Compound	Space group	Theory	Result
cubic double perovskite strontium magnesium tungstate	-	HSE06	electronic permittivity 3.87; refractive index 1.97; birefringence 0.000; reflectance below the gap 0.106; electronic polarisability 14.5 Å³ per formula unit
Cu3TaTe3S	R3m	r²SCAN and r²SCAN+rVV10	electronic permittivity 8.18; ionic permittivity 0.28; refractive index 2.86; birefringence 0.137; reflectance below the gap 0.232; electronic polarisability 32.8 Å³ per formula unit